According to harmonic transition-state theory on r2SCAN+rVV10//rev-vdW-DF2, MoOCl₄* → MoCl₄* + O* on the Si-terminated tetragonal MoSi₂(112) surface with 6.5 CH₃/nm² preadsorbed (simulation cell of 1.24 nm² in the surface plane) (remark: the same calculation in rev-vdW-DF2 missed its lab check on clean surfaces' barriers; the layer has a lower arrangement that the search missed; the saddle has no imaginary mode on a rigid slab; the surface itself rearranges; the layer rearranges into a higher form than its reference, and a lower one may exist; may include a further rebuilding of the surface; any barrier to entering the layer is left out; may be too fast, as any rise to the separated fragments isn't counted) has a log10 of the reaction probability per collision from the gas (300 °C, if the layer doesn't block it) of -3.0.

At the harmonic transition-state theory on RPBE//rev-vdW-DF2 level, the dissociation of adsorbed Si₃H₈ into adsorbed SiH₃SiH₂SiH₂ and adsorbed H on the Si-terminated (011) surface of PtSi (b < a < c setting) precovered with 5.1 F per nm² (simulation cell of 1.58 nm² in the surface plane) (remark: any barrier to entering the layer is left out) shows a log10 of the reaction probability per collision from the gas (300 °C, if the layer doesn't block it) of -16.5.

According to harmonic transition-state theory on optB88-vdW//rev-vdW-DF2, the reaction Mo(PhEt)2* → Mo(cyclo[C(CHCH3)CHCHCHCHCH])(PhEt)* + H* on Mo(321) precovered with 5.4 CO per nm² (1.67 nm² cell, PhEt: ethylbenzene) (remark: the same calculation in rev-vdW-DF2 missed its lab check on clean surfaces' barriers; the barrier may be too low, as DFT didn't follow the whole path; may be too fast, as any rise to the separated fragments isn't counted) has a log10 of the reaction probability per collision from the gas (300 °C, if the layer doesn't block it) of 0.0.

According to harmonic transition-state theory on r2SCAN+rVV10//rev-vdW-DF2, the reaction Ru(EtCp)2* → Ru(EtCp)* + (EtCp)* on Ru(10-15) precovered with 5.9 NH per nm² (1.69 nm² cell) (remark: the same calculation in rev-vdW-DF2 missed its lab check on clean surfaces' barriers; the barrier may be too high, as the path starts above the reactants' lowest state; the layer rearranges into a higher form than its reference, and a lower one may exist; the search may have missed a lower arrangement of the layer; may be too fast, as any rise to the separated fragments isn't counted) has a log10 of the reaction probability per collision from the gas (300 °C, if the layer doesn't block it) of 0.0.

According to harmonic transition-state theory on optB88-vdW//rev-vdW-DF2, the transfer of one iodine atom from ScI₃* to the surface, leaving ScI₂*, on Al/Sc-terminated Al₃Sc(111) at an initial coverage of 16.4 Al* per nm² (simulation cell of 1.16 nm² in the surface plane) (remark: the same calculation in rev-vdW-DF2 missed its lab check on clean surfaces' barriers; the barrier may be too high, as the path starts above the reactants' lowest state; the saddle has no imaginary mode on a rigid slab; the surface itself rearranges; the saddle is mainly another motion than the bond's breaking; may be too fast, as any rise to the separated fragments isn't counted) has a log10 of the reaction probability per collision from the gas (300 °C) of 0.0.

At the harmonic transition-state theory on optB88-vdW//rev-vdW-DF2 level, (CH₃)₂NNH₂* dissociation to CH₃N(CH₂)NH₂* and H* on the Rh(111) surface with 1.9 preadsorbed EtCp ligands per nm² (simulation cell of 1.57 nm² in the surface plane) (remark: the same calculation in rev-vdW-DF2 missed its lab check on clean surfaces' barriers; any barrier to entering the layer is left out; may be too fast, as any rise to the separated fragments isn't counted) shows a log10 of the reaction probability per collision from the gas (300 °C, if the layer doesn't block it) of -0.6.

At the harmonic transition-state theory on RPBE//rev-vdW-DF2 level, the reaction Co(EtCp)2* → Co(EtCp)* + (EtCp)* on Si-terminated CoSi2(111) precovered with 8.1 H per nm² (simulation cell of 1.49 nm² in the surface plane) (remark: the layer has a lower arrangement that the search missed; any barrier to entering the layer is left out; the saddle is mainly another motion than the bond's breaking; may be too fast, as any rise to the separated fragments isn't counted) shows a log10 of the reaction probability per collision from the gas (300 °C, if the layer doesn't block it) of -20.3.

According to harmonic transition-state theory on RPBE//rev-vdW-DF2, CH₃CCH* dissociation to CH₃CC* and H* on the Al/Ni-terminated NiAl(110) surface at a preadsorbed Al(CH₃) coverage of 5.3 nm⁻² (simulation cell of 0.94 nm² in the surface plane) (remark: the layer rearranges into a higher form than its reference, and a lower one may exist; any barrier to entering the layer is left out) has a log10 of the reaction probability per collision from the gas (300 °C, if the layer doesn't block it) of -12.8.